adsorbate-free MgO(100), recoil ejection of Mg from the surface, Mg atom held by 5 Mg-O bonds to the surface, 0.04 Å below the outermost atom, recoil direction 25° from the outward normal with random open azimuth, 1.41 nm² cell, 0 K by r2SCAN+rVV10 on r2SCAN geometries (remark: not checked against measurements) => energy cost of removing a neutral magnesium atom with all atomic positions fixed 11.31 eV